First-principles data

r2SCAN on r2SCAN+rVV10 geometries run on amorphous sp²-bonded BN, one NH3 molecule, at one cell's bottleneck, in a ring of 7 B and 7 N atoms, centred 1.29 Å from the nearest atom of the undisturbed glass, closest contact N to B 1.45 Å (remark: not checked against measurements; the glass is a bond-switching model; bonds of the glass change; for the intact gas, which may also react with the glass; a lower path may be missing) finished: ETS − E_gas for permeation (TS: highest point of the easiest path through the glass, gas: free-gas reference state) = 3.29 eV, diffusion activation energy ED (maximum along the most favourable pathway through the glass, measured from the most stable site) = 4.44 eV
r2SCAN+rVV10 run on a-SiOₓ (x = 1.75, Si40O70 model), one H2 molecule, at one cell's bottleneck, in a ring of 7 Si and 5 O atoms, centred 1.91 Å from the nearest atom of the undisturbed glass, closest contact H to O 2.19 Å (remark: not checked against measurements; the glass is a bond-switching model) finished: ETS − E_gas for permeation (TS: highest point of the easiest path through the glass, gas: free-gas reference state) = 0.54 eV, diffusion activation energy ED (maximum along the most favourable pathway through the glass, measured from the most stable site) = 0.67 eV, ΔE_ZPE for the barrier to permeation = 0.13 eV
rev-vdW-DF2 on r2SCAN+rVV10 geometries run on non-crystalline SiCN hydrogenated to 21 at.% H (cell formula Si46N32C26H28), one NH3 molecule, at one cell's bottleneck, in a ring of 11 Si, 5 C and 6 N atoms, centred 1.79 Å from the nearest atom of the undisturbed glass, closest contact H to N 1.85 Å (remark: not checked against measurements; the glass is a bond-switching model; for the intact gas, which may also react with the glass) finished: ETS − E_gas for permeation (TS: highest point of the easiest path through the glass, gas: free-gas reference state) = 0.50 eV
r2SCAN+rVV10 run on amorphous organosilicate dielectric (SiCOH) averaging 0.67 methyl groups per silicon atom (simulated as Si27C18O45H54), one H2 molecule, at one cell's bottleneck, in a ring of 11 Si and 11 O atoms, centred 1.8 Å from the nearest atom of the undisturbed glass, closest contact H to O 2.29 Å (remark: not checked against measurements; the glass is a bond-switching model; the top is approximate, as no saddle converged) finished: ETS − E_gas for permeation (TS: highest point of the easiest path through the glass, gas: free-gas reference state) = 0.28 eV, diffusion activation energy ED (maximum along the most favourable pathway through the glass, measured from the most stable site) = 0.38 eV, ΔE_ZPE for the barrier to permeation = 0.10 eV
PBE0-D3(BJ) on r2SCAN+rVV10 geometries run on amorphous phosphosilicate with a 1:8 phosphorus-to-silicon atom ratio (represented by Si32P4O74), one He atom, at one cell's bottleneck, in a ring of 6 Si and 6 O atoms, centred 2.11 Å from the nearest atom of the undisturbed glass, closest contact He to O 2.29 Å (remark: not checked against measurements; the glass is a bond-switching model) finished: ETS − E_gas for permeation (TS: highest point of the easiest path through the glass, gas: free-gas reference state) = 0.28 eV, diffusion activation energy ED (maximum along the most favourable pathway through the glass, measured from the most stable site) = 0.34 eV
rev-vdW-DF2 on r2SCAN+rVV10 geometries run on non-crystalline Si3N4, one He atom, at one cell's bottleneck, in a ring of 4 Si and 4 N atoms, centred 1.39 Å from the nearest atom of the undisturbed glass, closest contact He to N 2.04 Å (remark: not checked against measurements; a learned potential made the glass) finished: ETS − E_gas for permeation (TS: highest point of the easiest path through the glass, gas: free-gas reference state) = 2.25 eV, diffusion activation energy ED (maximum along the most favourable pathway through the glass, measured from the most stable site) = 2.11 eV
rev-vdW-DF2 on r2SCAN+rVV10 geometries run on bridged organosilica glass (SiCOH) with 25% CH2 and 75% O bridges (simulated as Si32C16O48H32), one Ar atom, at one cell's bottleneck, in a ring of 11 Si, 3 C and 8 O atoms, centred 0.89 Å from the nearest atom of the undisturbed glass, closest contact Ar to H 2.37 Å (remark: not checked against measurements; the glass is a bond-switching model) finished: ETS − E_gas for permeation (TS: highest point of the easiest path through the glass, gas: free-gas reference state) = 1.18 eV, diffusion activation energy ED (maximum along the most favourable pathway through the glass, measured from the most stable site) = 1.41 eV
r2SCAN+rVV10 run on regular-density glassy SiO2 (structure created by bond switching), one CO molecule, at one cell's bottleneck, in a ring of 7 Si and 7 O atoms, centred 2.36 Å from the nearest atom of the undisturbed glass, closest contact C to O 2.57 Å (remark: not checked against measurements; the glass is a bond-switching model) finished: ETS − E_gas for permeation (TS: highest point of the easiest path through the glass, gas: free-gas reference state) = 0.41 eV, diffusion activation energy ED (maximum along the most favourable pathway through the glass, measured from the most stable site) = 0.72 eV, ΔE_ZPE for the barrier to permeation = 0.05 eV
rev-vdW-DF2 on r2SCAN+rVV10 geometries run on amorphous carbon hydrogenated to 36 at.% H (model composition C96H54), one Xe atom, at one cell's bottleneck, in a ring of 21 C atoms, centred 1.62 Å from the nearest atom of the undisturbed glass, closest contact Xe to H 2.14 Å (remark: not checked against measurements; the glass is a bond-switching model) finished: ETS − E_gas for permeation (TS: highest point of the easiest path through the glass, gas: free-gas reference state) = 4.16 eV, diffusion activation energy ED (maximum along the most favourable pathway through the glass, measured from the most stable site) = 2.91 eV
rev-vdW-DF2 on r2SCAN+rVV10 geometries run on non-crystalline Si2N2O, one Kr atom, at one cell's bottleneck, in a ring of 6 Si, 5 N and 1 O atoms, centred 1.72 Å from the nearest atom of the undisturbed glass, closest contact Kr to Si 2.35 Å (remark: not checked against measurements; a learned potential made the glass; bonds of the glass change) finished: ETS − E_gas for permeation (TS: highest point of the easiest path through the glass, gas: free-gas reference state) = 6.45 eV, diffusion activation energy ED (maximum along the most favourable pathway through the glass, measured from the most stable site) = 5.99 eV
PBE0-D3(BJ) on r2SCAN+rVV10 geometries run on amorphous SiBCN with 8% H (modelled as Si28B24N54C8H10), one Ar atom, at one cell's bottleneck, in a ring of 5 Si, 4 B, 1 C and 8 N atoms, centred 1.71 Å from the nearest atom of the undisturbed glass, closest contact Ar to H 1.91 Å (remark: not checked against measurements; the glass is a bond-switching model) finished: ETS − E_gas for permeation (TS: highest point of the easiest path through the glass, gas: free-gas reference state) = 0.66 eV, diffusion activation energy ED (maximum along the most favourable pathway through the glass, measured from the most stable site) = 0.93 eV
rev-vdW-DF2 on r2SCAN+rVV10 geometries run on SiN:H (amorphous, H content 20 at.%, model Si44N62H26), one triplet O2 molecule, at one cell's bottleneck, in a ring of 9 Si and 9 N atoms, centred 1.79 Å from the nearest atom of the undisturbed glass, closest contact O to H 1.99 Å (remark: not checked against measurements; the glass is a bond-switching model; the search can miss sites where the gas takes an electron or reacts; for the intact gas, which may also react with the glass) finished: ETS − E_gas for permeation (TS: highest point of the easiest path through the glass, gas: free-gas reference state) = 0.88 eV, diffusion activation energy ED (maximum along the most favourable pathway through the glass, measured from the most stable site) = 1.21 eV
rev-vdW-DF2 on r2SCAN+rVV10 geometries run on non-crystalline SiCN hydrogenated to 39 at.% H (cell formula Si36N22C28H54), one HCl molecule, at one cell's bottleneck, centred 1.8 Å from the nearest atom of the undisturbed glass, closest contact H to H 1.83 Å (remark: not checked against measurements; the glass is a bond-switching model; for the intact gas, which may also react with the glass; what the saddle joins is unconfirmed; the top is approximate, as no saddle converged) finished: ETS − E_gas for permeation (TS: highest point of the easiest path through the glass, gas: free-gas reference state) = 0.08 eV, diffusion activation energy ED (maximum along the most favourable pathway through the glass, measured from the most stable site) = 0.56 eV
r2SCAN+rVV10 run on amorphous SiOCN (hydrogen content 11 at.%, cell composition Si40O40N18C10H14), one N2 molecule, at one cell's bottleneck, in a ring of 7 Si, 2 N and 5 O atoms, centred 1.76 Å from the nearest atom of the undisturbed glass, closest contact N to O 2.38 Å (remark: not checked against measurements; the glass is a bond-switching model; for the intact gas, which may also react with the glass) finished: ETS − E_gas for permeation (TS: highest point of the easiest path through the glass, gas: free-gas reference state) = 2.09 eV, diffusion activation energy ED (maximum along the most favourable pathway through the glass, measured from the most stable site) = 2.40 eV, ΔE_ZPE for the barrier to permeation = 0.07 eV
PBE0-D3(BJ) on r2SCAN+rVV10 geometries run on low-k organosilicate glass (SiCOH) with a 1:1 CH3:Si ratio (Si22C22O33H66 supercell), one HCl molecule, at one cell's bottleneck, centred 1.66 Å from the nearest atom of the undisturbed glass, closest contact H to H 1.85 Å (remark: not checked against measurements; the glass is a bond-switching model; a lower path may be missing) finished: ETS − E_gas for permeation (TS: highest point of the easiest path through the glass, gas: free-gas reference state) = 0.10 eV, diffusion activation energy ED (maximum along the most favourable pathway through the glass, measured from the most stable site) = 0.56 eV
r2SCAN+rVV10 run on non-crystalline Al2O3, one N2 molecule, at one cell's bottleneck, centred 1.42 Å from the nearest atom of the undisturbed glass, closest contact N to Al 1.99 Å (remark: not checked against measurements; a learned potential made the glass; bonds of the glass change; for the intact gas, which may also react with the glass; one of the path's saddles is unconfirmed, so the barrier may be too low; a lower path may be missing) finished: ETS − E_gas for permeation (TS: highest point of the easiest path through the glass, gas: free-gas reference state) = 4.38 eV, diffusion activation energy ED (maximum along the most favourable pathway through the glass, measured from the most stable site) = 2.99 eV, ΔE_ZPE for the barrier to permeation = 0.10 eV
PBE0-D3(BJ) on r2SCAN+rVV10 geometries run on methyl-terminated OSG (SiCOH) with Me/Si ≈ 0.33 (Si30C10O55H30 cell), one CH4 molecule, at one cell's bottleneck, centred 1.74 Å from the nearest atom of the undisturbed glass, closest contact H to H 2.02 Å (remark: not checked against measurements; the glass is a bond-switching model) finished: ETS − E_gas for permeation (TS: highest point of the easiest path through the glass, gas: free-gas reference state) = 0.06 eV, diffusion activation energy ED (maximum along the most favourable pathway through the glass, measured from the most stable site) = 0.35 eV
rev-vdW-DF2 on r2SCAN+rVV10 geometries run on amorphous HfSiO4, one He atom, at one cell's bottleneck, in a ring of 4 Hf, 2 Si and 6 O atoms, centred 2 Å from the nearest atom of the undisturbed glass, closest contact He to O 2.29 Å (remark: not checked against measurements; a learned potential made the glass) finished: ETS − E_gas for permeation (TS: highest point of the easiest path through the glass, gas: free-gas reference state) = 0.34 eV, diffusion activation energy ED (maximum along the most favourable pathway through the glass, measured from the most stable site) = 0.40 eV
r2SCAN on r2SCAN+rVV10 geometries run on non-crystalline Si4O5N2, one HF molecule, at one cell's bottleneck, in a ring of 8 Si, 1 N and 7 O atoms, centred 2.34 Å from the nearest atom of the undisturbed glass, closest contact H to O 1.80 Å (remark: not checked against measurements; a learned potential made the glass; for the intact gas, which may also react with the glass; one of the path's saddles is unconfirmed, so the barrier may be too low; the top is approximate, as no saddle converged) finished: ETS − E_gas for permeation (TS: highest point of the easiest path through the glass, gas: free-gas reference state) = 0.12 eV, diffusion activation energy ED (maximum along the most favourable pathway through the glass, measured from the most stable site) = 0.56 eV
r2SCAN on r2SCAN+rVV10 geometries run on amorphous SiO2 (OH/Si = 1/6, modeled as Si36O75H6), one triplet O2 molecule (remark: not checked against measurements; the glass is a bond-switching model; the search can miss sites where the gas takes an electron or reacts) finished: 5-cell median of the bottleneck energy on the easiest permeation path through the glass, relative to the permeant in vacuum = 0.93 eV, median Ea for diffusion (highest transition state on the easiest route through the glass vs. the most stable site, n = 5 cells) = 1.02 eV
r2SCAN on r2SCAN+rVV10 geometries run on non-crystalline Al2SiO5, one H2 molecule, at one cell's bottleneck, in a ring of 4 Al, 4 Si and 8 O atoms, centred 1.62 Å from the nearest atom of the undisturbed glass, closest contact H to O 1.94 Å (remark: not checked against measurements; a learned potential made the glass) finished: ETS − E_gas for permeation (TS: highest point of the easiest path through the glass, gas: free-gas reference state) = 1.38 eV, diffusion activation energy ED (maximum along the most favourable pathway through the glass, measured from the most stable site) = 1.40 eV
PBE0-D3(BJ) on r2SCAN+rVV10 geometries run on amorphous SiOC (9 at.% C, no H, modeled as Si42C10O64), one Xe atom, at one cell's bottleneck, in a ring of 12 Si, 1 C and 11 O atoms, centred 2.75 Å from the nearest atom of the undisturbed glass, closest contact Xe to O 2.95 Å (remark: not checked against measurements; the glass is a bond-switching model; the top is approximate, as no saddle converged) finished: ETS − E_gas for permeation (TS: highest point of the easiest path through the glass, gas: free-gas reference state) = 0.23 eV, diffusion activation energy ED (maximum along the most favourable pathway through the glass, measured from the most stable site) = 0.67 eV
r2SCAN on r2SCAN+rVV10 geometries run on non-crystalline InGaZnO4, one He atom, at one cell's bottleneck, in a ring of 1 Ga, 2 In, 1 Zn and 4 O atoms, centred 1.52 Å from the nearest atom of the undisturbed glass, closest contact He to O 2.07 Å (remark: not checked against measurements; a learned potential made the glass) finished: ETS − E_gas for permeation (TS: highest point of the easiest path through the glass, gas: free-gas reference state) = 1.63 eV, diffusion activation energy ED (maximum along the most favourable pathway through the glass, measured from the most stable site) = 1.23 eV
rev-vdW-DF2 on r2SCAN+rVV10 geometries run on H12Si108 model of a-Si:H with 10% H, one triplet O2 molecule, at one cell's bottleneck, centred 1.32 Å from the nearest atom of the undisturbed glass, closest contact O to H 2.11 Å (remark: not checked against measurements; a learned potential made the glass; the search can miss sites where the gas takes an electron or reacts; for the intact gas, which may also react with the glass; the gas reacts beyond the saddle; another electronic state may be lower) finished: ETS − E_gas for permeation (TS: highest point of the easiest path through the glass, gas: free-gas reference state) = 1.07 eV, diffusion activation energy ED (maximum along the most favourable pathway through the glass, measured from the most stable site) = 1.16 eV